First-principles data

Formula; Space group; Case; Functional; Remark; Result
TaVSn2S6TeSe; P3m1; -; r²SCAN; doubtful: it includes the strain energy of another functional's geometry; excess enthalpy over a mechanical mixture of P3m1 Ta2Sn2S6TeSe and P3m1 V2Sn2S6TeSe -18.11 meV/atom
VZr2NbO8; I-4; -; r²SCAN; -; total magnetic moment per atom 0.17 Bohr magnetons per atom
CdInAlO4 (11-20); R3m, rhombohedral; 5.0-Å-thick slab; PBE; -; "mean NN distance 1.956 Å; slab thickness between the outermost nuclei 3.938 Å; shortest interatomic distance 1.776 Å"
In2Al5AsSb4P2; Cm; -; LDA; doubtful: it includes the strain energy of another functional's geometry; excess enthalpy over a mechanical mixture of P1 In2Al5AsSb6 and P1 In2Al5AsP6 35.69 meV/atom
WVS3Se; P3m1, trigonal; -; PBE+D3(BJ); -; "lattice parameter a 3.182 Å; lattice constant c 11.98 Å"
ordered Ge0.5Sn0.25Si0.25O2; Pmmm, orthorhombic; -; r²SCAN; doubtful: it includes the strain energy of another functional's geometry; excess enthalpy over a mechanical mixture of Pmmm GeSiO4 and Pmmm GeSnO4 32.48 meV/atom
LaGeSi (100); I-4m2, tetragonal; 4.3-Å-thick slab; PBE; -; electron affinity (EA) 3.01 eV
TaSiC2; P63mc, hexagonal; -; PBE; -; density of states within about 0.4 eV of the Fermi energy 0.357 states/eV per atom